Calculated properties

When substitutional Ga on the Hf site next to substitutional N on the O site in HZO [Pc, #7] (polar orthorhombic phase, Hf and Zr in alternate (001) planes, charge +1, spin 1/2, on the O site with 2 Hf and 1 Zr at a mean 2.11 Å, about C1 symmetry, nucleus: N with 1 O at 1.38 Å, 1 Ga at 1.92 Å and 1 Zr at 2.40 Å, part of the defect and with the most spin) is calculated with HSE06, the p-projected spin magnetization within the atom's PAW sphere is 0.540 electrons.

We ran HSE06 on substitutional Be on the Ga site in beta-gallium oxide (charge 0, spin 1/2, on the Ga site with 4 O at a mean 1.84 Å, about Cs symmetry, nucleus: O with 1 Be at 1.60 Å and 2 Ga at 1.83 to 1.94 Å, 2.69 Å from the atom with the most spin, mean of 2 alike) and found that its p-projected spin magnetization within the atom's PAW sphere is 0.019 electrons.

We ran HSE06 on substitutional Ag on the Ga site in gallium nitride (charge -1, spin 1/2, about C3v symmetry, nucleus: N with 4 Ga at 1.96 Å, 5.35 Å from the atom with the most spin) and found that its p-projected spin magnetization within the atom's PAW sphere is 0.005 electrons.

We ran HSE06 on Lu on Hf's site in HfO2 [Pca21] (charge +1, spin 1, about C1 symmetry, nucleus: O with 2 Hf at 2.02 to 2.13 Å and 1 Lu at 2.39 Å, 2.96 Å from the atom with the most spin) (remark: a lower, rearranged state exists; the electron may be partly the host's own) and found that its p-projected spin magnetization within the atom's PAW sphere is 0.341 electrons.

When substitutional Al on the Ti site next to substitutional F on the O site in rutile titanium dioxide (charge -1, spin 1/2, about C1 symmetry, nucleus: O with 3 Ti at 1.88 to 2.04 Å, 2.04 Å from the atom with the most spin, mean of 2 alike) is calculated with HSE06, the p-projected spin magnetization within the atom's PAW sphere is -0.006 electrons.

When substitutional Cu on the Ge site in rutile germanium dioxide (charge +1, spin 2, about C2v symmetry, nucleus: O with 3 Ge at 1.86 to 1.93 Å, 4.45 Å from the atom with the most spin, mean of 4 alike) is calculated with HSE06, the p-projected spin magnetization within the atom's PAW sphere is 0.024 electrons.

We ran HSE06 on substitutional Ge on the Al site next to substitutional S on the N site in aluminum nitride (charge -1, spin 1/2, about Cs symmetry, nucleus: N with 4 Al at 1.86 to 1.91 Å, 3.16 Å from the atom with the most spin) and found that its p-projected spin magnetization within the atom's PAW sphere is 0.019 electrons.

We ran HSE06 on substitutional Tc on the Sn site in cassiterite (tin dioxide) (charge +2, spin 1/2, about D2h symmetry, nucleus: O with 1 Tc at 1.89 Å and 2 Sn at 2.21 Å, 1.89 Å from the atom with the most spin, mean of 2 alike) and found that its p-projected spin magnetization within the atom's PAW sphere is -0.024 electrons.